| formula | case | theory | remark | pair potential V(r) at r = 2 Å [eV] | pair potential V(r) at r = 2.2 Å [eV] | pair potential V(r) at r = 2.4 Å [eV] | pair potential V(r) at r = 2.6 Å [eV] | pair potential V(r) at r = 2.8 Å [eV] | pair potential V(r) at r = 3 Å [eV] |
|---|---|---|---|---|---|---|---|---|---|
| bromine–krypton neutral-atom pair in isolation | pair energy minus the sum of the isolated-atom energies, lowest state found | scalar-relativistic MP2 | not checked against measurements | 4.686 | 2.249 | 1.046 | 0.467 | 0.193 | 0.064 |